DFT results

| formula | case | theory | remark | result |
|---|---|---|---|---|
| amorphous SiO2 with 4.1 OH per nm² | reaction O-H* + HfCp2Cl2 → O-Hf(C5H5)2Cl* + HCl (HfCp2Cl2 = dichlorobis(cyclopentadienyl)hafnium) at a full inhibitor layer of bis(dimethylamino)dimethylsilane (bound by SiMe2(NMe2)2 + H* → SiC4H12N* + C2H7N; 2.1 per nm²), 1.45 nm² cell | ωB97M-V//r2SCAN+rVV10 | not checked against measurements; one patch of a glass that a learned potential made; the slab has a lower form | reaction energy (from the separated reactants to the adsorbed products) 0.58 eV; reaction energy (from the separated reactants to the separated products) 0.77 eV |
| SiFN(CH₃)₂* → N(CH₃)₂* + SiF* on Si-terminated TaSi₂(101̄2) | - | harmonic transition-state theory on optB88-vdW//rev-vdW-DF2 | the same calculation in rev-vdW-DF2 missed its lab check on barriers | log10 of the forward rate constant in s⁻¹ (200 °C) 9.6; log10 of the forward rate constant in s⁻¹ (300 °C) 10.2; log10 of the forward rate constant in s⁻¹ (400 °C) 10.7; log10 of the backward rate constant in s⁻¹ (300 °C, per site at unit coverages) 8.7 |
| fluorinated β-Ga2O3(010), with 2.9 terminal F and 8.7 bridging F per nm² | surface Ga atom (bonded to 3 O and F; 3.0 Å below the surface's top heavy atom; one of 4 alike) | r2SCAN on r2SCAN+rVV10 geometries | the surface is metastable, as it has a lower form | Bader charge of Ga (ground state) 1.96 e; Bader charge of Ga (with the core hole, counting its charge) 2.37 e |
| the gas-phase abstraction AlH(CH3)2 + Cl → Al(CH3)2 + HCl | - | ωB97X-D3(BJ) | - | reaction entropy at 298 K and 1 bar 15.5 J/(mol K); zero-point contribution to the reaction enthalpy -1.2 kJ/mol |
| Pca2_1 ZrO₂ (101) slab in vacuum (8 cation layers) | polar c axis, 1 HCl adsorbed on each surface per 37 Å² cell, surfaces labeled by the as-cut polarization | r2SCAN+rVV10 | not checked against measurements; the film left that phase as it relaxed, and what it became depends on the search | change from the bulk in the spacing between cation layers 7 and 8 (counted from the polarization's positive face) -15.3 % |
| gaseous GeCl(OH)2 | name: chlorodihydroxogermanium | binary-encounter-Bethe (BEB) theory on Hartree-Fock orbitals with an ωB97M-V threshold | not checked against measurements | total electron-impact ionization cross section at 10 eV 0.0633 Å²; total electron-impact ionization cross section at 12 eV 0.235 Å²; total electron-impact ionization cross section at 15 eV 0.906 Å²; total electron-impact ionization cross section at 20 eV 2.82 Å²; total electron-impact ionization cross section at 30 eV 5.79 Å²; total electron-impact ionization cross section at 50 eV 8.42 Å² |
| an isolated pair of neutral Ge and Y atoms | lowest electronic state found, relative to the separate atoms | scalar-relativistic ωB97M-V | not checked against measurements | interaction energy (2.2 Å apart) -0.752 eV |
| clean Mo(110) single-crystal surface | ordered monolayer of the phosphonic acid C11H23O3P (R-PO(OH)2 → RPO3H* + ½ H2, R = undec-10-enyl), areal density 3.58 nm⁻², 1-molecule supercell | r2SCAN+rVV10 on rev-vdW-DF2 geometries | this kind of calculation missed its lab check; such changes were mostly too negative | change in work function on coating -1.68 eV |